r²SCAN on HSE06 geometries predicts that the F$_\text{i}$-F$_\text{i}$ associate in 4H-carborundum (4H polytype, charge -1, spin 1/2, about Cs symmetry, nucleus: Si with 4 C at 1.85 to 1.89 Å, 4.41 Å from the atom with the most spin) (remark: this charge is never the stable one) has a local spin population from Voronoi analysis of 0.006 electrons.
r²SCAN on r²SCAN+rVV10 geometries predicts that the reaction Si-H + HBr → Si-Br + H2 of one molecule with one Si-H bond in amorphous silicon nitride with 20 at.% incorporated H (SiN:H, simulated as Si$_{44}$N$_{62}$H$_{26}$) (H bound to 1 Si is displaced from Si with 2 H and 2 N ligands, at a single representative 1.48 Å bond) (remark: not checked against measurements; the glass is a bond-switching model) has an energy of the pre-reaction complex relative to the gas-phase molecule and the bare glass of 2.15 eV.
ωB97X-D3(BJ) gives gaseous WOI⁻ (triplet, anion of: iodooxotungsten) (remark: a ground state's spin is unsure) a ZPVE of 0.076 eV.
transition-state theory on r²SCAN+rVV10 predicts that the reaction O-H* + MoCl5 → O-MoCl4* + HCl at a full inhibitor layer of bis(dimethylamino)dimethylsilane (bound by SiMe2(NMe2)2 + H* → SiC4H12N* + C2H7N; 3.1 per nm²), less one molecule per cell, on amorphous Ta$_{2}$O$_{5}$ with 4.7 OH/nm² (1.27 nm² slab cell, gas phase at 10 Pa) (remark: not checked against measurements; an unconfirmed saddle; one patch of a glass that a learned potential made; other bonds change too; the slab has a lower form; with estimated vibrations) has a log10 of the reactive sticking probability at 400 °C of -0.4.
scalar-relativistic MP2 gives an isolated Zr⁰–Te⁰ atom pair (lowest-energy spin-unrestricted solution found) (remark: unlike r2SCAN's) a net number of unpaired spins at a separation of 1.2 Å of 0.00, a net number of unpaired spins at a separation of 1.3 Å of 0.00, a net number of unpaired spins at a separation of 1.8 Å of 0.00, a net number of unpaired spins at a separation of 2 Å of 0.00 and a net number of unpaired spins at a separation of 2.2 Å of 0.00.
hybrid DFT (HSE06) predicts that As on B's site in cubic BAs [F-43m] (in its lowest form at each charge) (remark: not checked against measurements) has a defect level E(+1/0) − E$_{v}$, hydrostatic strain with ΔV/V₀ = -1.5% of 1.274 eV, a defect level E(+1/0) − E$_{v}$, hydrostatic strain with ΔV/V₀ = +1.5% of 1.269 eV, an ε(+1/0) − E$_{VBM}$ at -2% biaxial (001) strain of 1.144 eV, an ε(+1/0) − E$_{VBM}$ at +2% biaxial (001) strain of 1.049 eV, a defect level E(+1/0) − E$_{v}$, uniaxially stressed along [110] to -1% strain of 1.191 eV and a defect level E(+1/0) − E$_{v}$, uniaxially stressed along [110] to +1% strain of 1.202 eV.
hybrid DFT (HSE06) predicts that interstitial H near the interface of amorphous HfO2 on amorphous SiO2 (0.8 Å into the amorphous SiO2 from interface 1, bonded to 1 O at charge +1, bonded to 1 Hf at charge -1) (remark: one site in one model; a metastable level; the H stays a proton, with its electrons on the stack's own atoms; not converged with the cell's size; this method missed its lab check) has a (+1/0) charge transition level above the VBM of amorphous HfO$_{2}$ of 4.91 eV, a CTL (+1/0) depth below the a-HfO$_{2}$ CBM of 0.65 eV, a (+1/0) charge transition level above the VBM of amorphous SiO$_{2}$ of 5.73 eV and a CTL (+1/0) depth below the a-SiO$_{2}$ CBM of 1.74 eV.
DD-PBE0 predicts that the Cl-for-O substitution in amorphous In-Ga oxide with 1 In to every 2 Ga (O site, originally CN = 4 with r(O–Ga) = 1.88, 1.94, 2.03, 2.07 Å) (remark: a learned potential made the glass; not checked against measurements; one site in one model; includes a lasting rearrangement of the glass) has a reaction energy for filling the oxygen vacancy with ½Cl$_{2}$ (charge state 0 → +1, Fermi level at the CBM, negative if favorable) of 0.10 eV and a reaction energy for filling the oxygen vacancy with ½Cl$_{2}$ (charge state +2 → +1, Fermi level at the CBM, negative if favorable) of -1.03 eV.
ωB97M-V/C-PCM//B3LYP-D4 with no outer waters and a literature proton hydration energy gives the dissociation of protonated C$_{6}$H$_{18}$N$_{4}$ in water (C$_{6}$H$_{19}$N$_{4}$⁺ ⇌ C$_{6}$H$_{18}$N$_{4}$ + H⁺) (ligand, in any protonation state: triethylenetetramine) (remark: the same calculation in ωB97M-V/SMD missed its lab check) an ionisation constant pKa at 25 °C of 9.8.
PBEsol + transition-state theory with r²SCAN vibrations gives Nb-Si divacancy in NbSi2 [P6222] (remark: the same calculation in r2SCAN missed its lab check on diffusion in compounds; a lower path may exist) a log10 of the defect diffusivity in the basal plane in cm²/s at 300 °C of -22.5.
optB88-vdW//rev-vdW-DF2 predicts that dissociation of adsorbed Si$_{2}$H$_{6}$ into 2 adsorbed SiH$_{3}$ on the Si-terminated TaSi$_{2}$(10$\bar{1}$2) surface (remark: not checked against measurements; an adsorbate has partly split) has a reaction energy E$_{rxn}$, non-interacting separate adsorbates of -0.61 eV.
hybrid DFT (HSE06) gives Zn$_\text{Ge}$ in rutile germanium oxide [#136] (charge-state-specific ground-state geometry) (remark: the supercell may bias an open shell's anisotropy; not checked against measurements) a dΔE_f/dε for (001) in-plane biaxial strain (positive in tension), q = -1, ε$_{F}$ = 0 at the VBM of -140 meV/% and a strain derivative of the defect formation energy under uniaxial tension along [100], charge state -1, Fermi level at the VBM of -38 meV/%.
optB88-vdW on rev-vdW-DF2 geometries predicts that an ordered monolayer of the aminosilane C12H29NSi (O-H* + R-SiMe2(NMe2) → O-SiMe2R* + HNMe2, R = octyl) on OH-terminated α-Al$_{2}$O$_{3}$(0001) with a bridging OH density of 15.3 nm⁻² (2-molecule cell, 2.04 molecules/nm²) (remark: this kind of calculation missed its lab check; such changes were mostly too negative) has a coating-induced vacuum level shift without band bending of 0.60 eV.
DFT (r2SCAN) gives W$_\text{In}$ in indium gallium zinc oxide [#10] (with an ordered cation distribution, In sublattice site surrounded by 6 O at 2.19 Å on average, net spin moment 1 μB when the charge is +2 and 2 μB when it is +1) (remark: one charge would lose its carrier to a band; from an extrapolated curve; such values missed their lab check) a reorganisation energy λ for q = +1, starting at the q = +2 equilibrium geometry of 0.74 eV and a Huang–Rhys factor S for relaxation in charge state +1 from the geometry of charge state +2 of 16.
ωB97X-D3(BJ) gives the transition state of the gas-phase reaction HfCl4 + Si(OH)(NH2)3 → Hf(OSi(NH2)3)Cl3 + HCl (singlet path; second reactant: a molecular model of a silanol on nitride; surface modeled: silicon nitride) (remark: another of the model's groups binds in the highest saddle, which may lie too low) a bond-forming H···Cl distance of 1.38 Å and a Mayer bond order between the bond-forming H and Cl atoms of 0.73.
r²SCAN ΔSCF on r²SCAN+rVV10 geometries predicts that a Cl atom (in ClMoO2; bonded to Mo, and to Ga of the surface) of the adsorbed product of the step MoO2Cl2 → MoO2Cl* + Cl* on bare β-Ga2O3(010) (coverage 0.73 per nm²) (remark: not checked against measurements; the surface is metastable, as it has a lower form; the product may have lower forms) has a Cl 2p3/2 core-level shift (CLS) from the line of Cl bound to Mo in gas-phase MoO$_{2}$Cl$_{2}$ of -1.44 eV, a Cl 2p3/2 initial-state shift vs. Mo-bound Cl in MoO$_{2}$Cl$_{2}$(g) of -0.22 eV and a screening contribution to the Cl 2p3/2 binding energy shift with respect to Cl bound to Mo in gaseous MoO$_{2}$Cl$_{2}$ of -1.22 eV.
RPBE gives P at the (10-12)[1-210] symmetric tilt grain boundary in hcp Ru (1.46 solute atoms per nm²) (remark: the same calculation in r2SCAN missed its lab check) a most negative segregation energy among the sites, from the most stable site in bulk Ru (negative = attractive) of -1.41 eV.
optB88-vdW//rev-vdW-DF2 gives the reaction SiI* → I* + Si* on Si-terminated ZrSi2(021) (axes c < a < b) (remark: the same calculation in rev-vdW-DF2 missed its lab check) an activation energy from the adsorbed reactant of 0.39 eV.
PBEsol (partly with r²SCAN force constants) + T-matrix and Boltzmann transport predicts that Cu$_\text{In}$ in zincblende indium monophosphide [#216] (defect charge -2, concentration 1e20 cm⁻³, carrier-phonon scattering not included) (remark: the same calculation in r2SCAN missed its lab check on dopants that give free carriers; the change in the bonds probably reaches beyond the atoms calculated) has a κ$_{L}$ (300 K, defect mass perturbation only) of 36.3 W/m-K.
optB88-vdW//rev-vdW-DF2 gives Mo((CH3)3CN)2(N(CH3)2)2 adsorbed on Si-terminated tetragonal MoSi2(112) precovered with 15.7 Si per nm² (1.65 nm² cell) (remark: the same calculation in rev-vdW-DF2 missed its lab check on clean surfaces; the surface itself rearranges; the layer rearranges into a lower form than its reference; the search may have missed a lower arrangement of the layer; the layer is metastable) an adsorption energy ΔE$_{ads}$ (exothermic negative) of -3.38 eV.
transition-state theory on HSE06-D3(BJ)//r²SCAN+rVV10 predicts that the reaction O-H* + Ru(tmm)(CO)3 → O-Ru(CO)3(tmm·H)* (Ru(tmm)(CO)3 = tricarbonyl(trimethylenemethane)ruthenium) at a full inhibitor layer of bis(dimethylamino)dimethylsilane (bound by SiMe2(NMe2)2 + H* → SiC4H12N* + C2H7N; 1.7 per nm²) on amorphous HfO$_{2}$ with 6.7 OH/nm² (1.19 nm² slab cell, gas phase at 10 Pa) (remark: not checked against measurements; one patch of a glass that a learned potential made; with estimated vibrations) has a log k (base 10, k in s⁻¹) for the surface reaction from the adsorbed state at 250 °C of -9.3.
RPBE + a Boltzmann size-effect model gives SnAuCu [#139] (orientation-averaged, single crystal, diffuse surface scattering (p = 0)) (remark: not checked against measurements; its bulk resistivity comes from a calculation that missed its lab check) a thin-film resistivity at 295 K and 5 nm thickness of 25.0 μΩ cm, a thin-film resistivity at 295 K and 10 nm thickness of 19.5 μΩ cm, a thin-film resistivity at 295 K and 20 nm thickness of 16.6 μΩ cm and a thin-film resistivity at 295 K and 50 nm thickness of 14.9 μΩ cm.
TASK on r²SCAN geometries gives rhombohedral InGaZnO$_{4}$ (R3m) with Hf substituting for 25% of the Ga (3.1×10²¹ dopants per cm³) (Ga and Zn on separate crystal planes, periodically arranged neutral dopants, cell fixed to the undoped r2SCAN one, spin-orbit interaction omitted) (remark: not checked against measurements) a height of the Fermi level above the conduction band bottom for rigid-band doping of the pure crystal to the same free-electron density of 1.899 eV and a DOS at the Fermi level in the rigid-band approximation (undoped host, same electron density) of 3.3e+21 per eV per cm³.
detailed balance with unit sticking on optB88-vdW//rev-vdW-DF2 predicts that CH3CHO adsorbed on Ni/Si-terminated NiSi(111) (remark: the same calculation in rev-vdW-DF2 missed its lab check on binding energies) has a log10 k$_{des}$(200 °C) in s⁻¹ of -3.1, a log10 k$_{des}$(300 °C) in s⁻¹ of 0.6 and a log10 k$_{des}$(400 °C) in s⁻¹ of 3.1.
TASK predicts that interstitial H near the interface of SiO$_{2}$ with GaN of either polarity (Ga-polar (0001) GaN/SiO$_{2}$ interface #1, site 5.0 Å into GaN, 1-fold coordinated to N at q = +1, 3-fold to Ga at q = -1) (remark: one site in one model; the same calculation in HSE06 missed its lab check) has an effective Hubbard correlation energy U of the defect at charge 0 of -2.21 eV.
hybrid DFT (HSE06) predicts that B on Se's site in free-standing monolayer 2H-MoSe2 (remark: such sites, shapes and spins missed their lab check) has a total spin magnetisation (q = +1) of 0.0 μ_B, a B–Mo bond length to the nearest neighbor (q = +1) of 2.02 Å, a Bader charge on B (q = +1) of -0.35 e, a total spin magnetisation (q = 0) of 1 μ_B, a B–Mo bond length to the nearest neighbor (q = 0) of 2.07 Å and a Bader charge on B (q = 0) of -0.34 e.
r²SCAN + a Boltzmann size-effect model gives Al$_{2}$Mg [#141] ((001)-oriented single crystal, current in the (001) plane at 90° to [100], completely diffuse boundary scattering at the surfaces) (remark: not checked against measurements; its bulk resistivity comes from a calculation that missed its lab check) a thin-film resistivity at 295 K and 5 nm thickness of 10.7 μΩ cm, a thin-film resistivity at 295 K and 10 nm thickness of 8.36 μΩ cm and a thin-film resistivity at 295 K and 20 nm thickness of 6.94 μΩ cm.
ωB97M(2)//PBE0-D3(BJ) gives the gas-phase reaction GaCl2(NEt2) → GaCl2 + NEt2 (remark: not checked against measurements) a bond dissociation enthalpy at 298 K of 317.4 kJ mol⁻¹.
HSE06 (partly with r²SCAN force constants) + T-matrix and Boltzmann transport predicts that Fe$_\text{B}$ in boron nitride [#216] (neutral defect with 5 unpaired electrons, concentration 1 × 10²⁰ cm⁻³) (remark: the same calculation in r2SCAN missed its lab check; leaves out scattering by the defect's spin or reorientation) has a drop in κ$_{lat}$ at room temperature of 59 % and a Δ(1/κ) at room temperature of 1.6 m K/kW.
PBEsol ΔSCF on r²SCAN+rVV10 geometries gives a surface Ru atom (bonded to 6 Al and 4 Ru, and to C and Al of the adsorbate; 0.2 Å above the adsorbate-free surface's top heavy atom) beside reacted AlMe2Cl (split into C2H6Al (on Ru) and Cl (on Al and Ru)) on clean (110) surface of RuAl (adsorbate coverage of 1.00 per nm²) (remark: its lab check passed, but had no case like this; other products may be lower) a ruthenium 3d5/2 core-electron binding energy shift (ΔCEBE) from the same level in the substrate of 0.21 eV.
DFT (r2SCAN) predicts that Nb$_\text{Si}$ in quartz (silicon(IV) oxide) [#154] (N↑ − N↓ equivalent to 0 μB at q = +1 and 1 μB at q = 0) has a generalized coordinate change ΔQ, charge states +1/0 of 3.46 amu^½ Å and a maximum ionic displacement between the +1 and 0 charge states of 0.37 Å.
HSE06-D3(BJ)//r²SCAN+rVV10 gives the ligand transfer O* + Hacac → O-H* + acac*, which hands acac to a top Y atom (originally bonded to 5 O) on clean Y$_{2}$O$_{3}$(111) slab with the bixbyite structure (surface unit cell of 1.94 nm²) (remark: not checked against measurements; a lower path may exist) an activation barrier relative to the adsorbed state of 0.15 eV, a transition-state energy vs. reactants at infinite separation of -1.49 eV and a reverse activation energy of 1.16 eV.